Calculated properties

Cs2LiSb in Cmcm, (010) surface, 17.5 Å film / HISS / E_vac − E_VBM 2.5 eV
trigonal MgCd2HgTe4(11-20) slab in P3m1, 6.9 Å film / DFT (r2SCAN) / E_vac − E_VBM 5.7 eV
cubic LaAuSn(110) slab in F-43m, 4.9 Å film / DFT-LDA / E_vac − E_VBM 3.5 eV
rhombohedral ordered InP0.75Sb0.25(11-20) slab in R3m, 8.5 Å film / SCAN+rVV10 / E_vac − E_VBM 5.2 eV
orthorhombic Al3PAsSb(110) slab in C2221, 11.0 Å film / DFT-LDA / E_vac − E_VBM 4.6 eV
monoclinic TlHCl2 in P21/m, isolated sheet, 2 layers / HISS+SOC / E_vac − E_VBM 7.7 eV
monoclinic Cd3HgS3Se(010) slab in Cm, 8.4 Å film / HSEsol / E_vac − E_VBM 6.5 eV
tetragonal Rb2PoCl6(101) slab in I4/m, 11.9 Å film / DFT (r2SCAN) / E_vac − E_VBM 7.0 eV
orthorhombic In4GaP3As2(100) slab in Imm2, 8.3 Å film / DFT (r2SCAN) / E_vac − E_VBM 5.4 eV
Ga5AlP4As2 in Cm, (010) surface, 17.5 Å film / r2SCAN+D3(BJ)-ATM / E_vac − E_VBM 5.5 eV
gray arsenic, isolated sheet, 1 layer / HSE06+D3(BJ) / E_vac − E_VBM 5.9 eV
orthorhombic In4GaAs4Sb(100) slab in Imm2, 8.6 Å film / GAM / E_vac − E_VBM 4.6 eV
orthorhombic LiSb3O4Cl2(110) slab in Amm2, 5.6 Å film / DFT (PBEsol) (remark: doubtful: the cell's symmetry or starting geometry may have kept it from a lower structure) / E_vac − E_VBM 5.2 eV
VCl3 in R-3, sheet, 1 layer / DFT (r2SCAN) / E_vac − E_VBM 6.5 eV
KBiSTe in R3m, (11-20) surface, 6.4 Å film / hybrid DFT (HSE06) / E_vac − E_VBM 4.8 eV
gallium(II) selenide, isolated sheet / hybrid DFT (HSE06) / E_vac − E_VBM 6.0 eV
HfSnPtS6, sheet / DFT (r2SCAN) / E_vac − E_VBM 6.9 eV
orthorhombic Rb2PdF3Cl(110) slab in Amm2, 5.3 Å film / r2SCAN+SOC / E_vac − E_VBM 5.0 eV
CaZnSbH in R3m, (11-20) surface, 6.4 Å film / DFT (PBEsol) / E_vac − E_VBM 4.3 eV
monoclinic Si3CSn2(010) slab in Cm, 3.8 Å film / MS1 / E_vac − E_VBM 4.9 eV
CdGeN2 in Pna21, (010) surface, 3.4 Å film / DFT (PBEsol) / E_vac − E_VBM 5.7 eV
rhombohedral KScS2(11-20) slab in R-3m, 5.7 Å film / DFT (r2SCAN) / E_vac − E_VBM 4.6 eV
tetragonal ordered PbSe0.5Te0.5(101) slab in P4/nmm, 8.4 Å film / vdW-DF-cx / E_vac − E_VBM 4.4 eV
rhombohedral VTe2H in R3m, isolated sheet, 2 layers / HSE06+D3 / E_vac − E_VBM 5.2 eV
SrSn2Te3 in Immm, (010) surface, 9.6 Å film / DFT (r2SCAN) / E_vac − E_VBM 4.3 eV
orthorhombic MgZn2S2Te(010) slab in Imm2, 10.2 Å film / hybrid DFT (HSE06) / E_vac − E_VBM 5.6 eV
BiGaTeO6 in P312, (11-20) surface, 10.4 Å film / WC / E_vac − E_VBM 6.9 eV
Te2Se, neutral tellurium vacancy (3-fold site) in a sheet, 48-atom cell / DFT-LDA (remark: doubtful: the cells may differ in a second way, such as a distortion that only some of them made, so their differences needn't come from the stated change) / E_vac − E_VBM 5.8 eV
Bi3InSb2Te9, neutral Te vacancy (site 2 of 9) in a sheet, 30-atom cell / DFT (r2SCAN) (remark: doubtful) / E_vac − E_VBM 4.8 eV
cubic radium telluride(001) slab in Fm-3m, 10.7 Å film / DFT (PBEsol) / E_vac − E_VBM 4.2 eV
orthorhombic YTaIr2Sb2(010) slab in Pmn21, 9.0 Å film / hybrid DFT (HSE06) / E_vac − E_VBM 3.5 eV
monoclinic RbAgHgTe2(100) slab in C2/m, 20.6 Å film / DFT-LDA / E_vac − E_VBM 4.1 eV